First-principles data

1. AlO4Ta [#36]: GGA-PBEsol lattice constant a 3.632 Å, lattice constant b 15.94 Å, lattice constant c 4.938 Å, density 6.316 g/cm³, mean distance to the nearest neighbour 1.844 Å, mean distance from Ta to its 5 nearest neighbours 1.947 Å; vs experiment: AlO4Ta (alumotantite, Pbcn): density 7.47 g/cm³